Simulation summary

r²SCAN+D3(BJ)-ATM predicts that a neutral H interstitial in Ru11Rh (space group Amm2) (36-atom cell) has a near-Fermi-level density of states (DOS, window half-width ≈ 0.4 eV) of 0.767 states/eV per atom.

DFT (PBEsol) gives a neutral vacancy on the aluminum sublattice (next to 9 Al and 3 Cd) in Al4Cd (space group R-3m) (periodic cell with 35 atoms) (remark: doubtful) a near-Fermi-level density of states (DOS, window half-width ≈ 0.4 eV) of 0.380 states/eV per atom.

DFT (PBEsol) predicts that a zirconium-for-protactinium substitution in Pa3Sb4 (space group I-43d) (dopant: Zr, 8.33%) has a near-Fermi-level density of states (DOS, window half-width ≈ 0.4 eV) of 2.039 states/eV per atom.

DFT (PBE) gives Si7C (space group P-43m) a near-Fermi-level density of states (DOS, window half-width ≈ 0.4 eV) of 0.082 states/eV per atom.